Computed values

Formula & Space group & System & lab value & Method & Remark & Result \\
\hline
Ba$_2$MgAu$_6$Al & R$\bar{3}$m & (11$\bar{2}$0) facet, 10.3 Å thick film & - & DFT-PBEsol & - & surface energy 0.74 J/m2 \\
TaNb$_3$Mo & P$\bar{1}$ & (100) facet, 10.3 Å thick film & - & DFT (r2SCAN) & - & density of states within about 0.2 eV of the Fermi level 0.989 states/eV per atom \\
Ca2Sc2Sb2P & I4/mmm & (100) surface, 9.7 Å film & - & SG4 & - & work function 3.02 eV \\
Mg6ZnInGa & P-62c & - & - & DFT (LDA) & - & density of states within about 0.4 eV of the Fermi level 0.377 states/eV per atom; energy of mixing from Mg6ZnGa2 and Mg6ZnIn2 in the P-62m structure 4.733 meV/atom \\
Ba2PdTe & Imma & - & - & DFT (r2SCAN) & - & hole mass (harmonic mean over directions) 0.408 m_e \\
CrB$_4$ (chromium tetraboride) & Immm & O on the B site, on 1 of 24 sublattice sites & - & DFT (r2SCAN) & - & substitution energy 1.46 eV \\
Pt$_3$Pd$_{13}$ & Amm2 & Zn on the Pd site (site 2 of 7), on 1 of 26 sublattice sites & - & DFT (r2SCAN) & - & substitution energy -1.54 eV \\
Mg$_2$Zn$_3$S$_4$Se & Cm & neutral S vacancy (site 4 of 4), pure-element reservoirs, 30-atom supercell & - & r²SCAN+rVV10 & - & formation energy 4.44 eV \\
MnFe$_2$Al & I4/mmm & In on the Mn site, on 1 of 8 sublattice sites & - & DFT-PBEsol & doubtful: the moment doesn't fit the electron count, so bands are partly filled on this k-mesh & net spin moment of the cell 0.577 μB; largest spin moment on one atom 2.209 μB \\
Ti$_8$CN$_4$ & P$\bar{4}$m2 & - & - & HISS & - & density of states within about 0.4 eV of the Fermi level 0.366 states/eV per atom \\
Pd$_4$P & I4$_1$/a & - & Pd4P (amorphous): bulk modulus = 160 GPa & DFT-PBEsol & - & bulk modulus 185 GPa \\
NbMoCr4 & F-43m & W substituting for Mo, 1 in 4 & - & AM05 & doubtful: it includes the strain energy of another functional's geometry & substitution energy -0.16 eV \\
YbAu3 & Pmmn & (100) surface, 7.4 Å film & - & BEEF-vdW & doubtful: it includes the strain energy of another functional's geometry & surface energy 0.71 J/m2 \\
C$_2$HO$_2$ & P2$_1$/m & Br on the O site (site 4 of 4), on 1 of 16 sublattice sites & - & DFT (LDA) & - & calculated widest gap near the Fermi level 2.030 eV; calculated gap between filled and empty levels 0.342 eV \\
Sr$_4$Pt$_2$Au & R$\bar{3}$m & (0001) facet, 8.5 Å thick film & - & hybrid DFT (HSE06) & - & density of states within about 0.2 eV of the Fermi level 0.395 states/eV per atom \\
Ti$_3$Ru$_4$Al & I4/mmm & (100) facet, 8.6 Å thick film & - & r²SCAN+D3(BJ)-ATM & - & surface energy 3.01 J/m2 \\